GGA-PBEsol predicts that rhombohedral scandium gallium aluminum nitride Sc₄GaAl₃N₈ (R3m) has a lowest optical phonon at the zone centre (negative if imaginary) of 82.42 cm⁻¹, a mean lattice thermal conductivity at 300 K of 9.667 W/(m K), a lattice thermal conductivity across the c axis at 300 K of 10.47 W/(m K), a lattice thermal conductivity along the c axis at 300 K of 8.050 W/(m K) and a mean lattice thermal conductivity at 300 K with a single isotope of each element of 9.679 W/(m K).